formula  system  theory  remark  result
monoclinic (P21/c) HfO2 with Ti on 6.25% of the cation sites  clamped to the polar phase's (001) plane at -1% biaxial strain, in its own lowest orientation, one quasi-random Hf30Ti2O64 cell  DFT (PBEsol)  not checked against measurements  average low-frequency dielectric constant at constant strain 18.9; out-of-plane static dielectric constant (constant strain, long axis parallel to the film normal, twofold axis perpendicular to it) 15.7; ⟨ε_∞⟩ 5.13; minimum principal value of the static relative permittivity tensor at fixed strain 15.3; intermediate principal static dielectric constant at constant strain 20.2; largest principal static dielectric constant at fixed strain 21.3
interstitial Ti inside the layer in free-standing monolayer 2H-WS2  -  rev-vdW-DF2  the same atoms are lower as another defect; such values missed their lab check  double acceptor level (1-/2-) above E_v 2.35 eV; double acceptor level (1-/2-) below E_c -0.48 eV; position of the -1/-2 defect transition level relative to E_vac -3.58 eV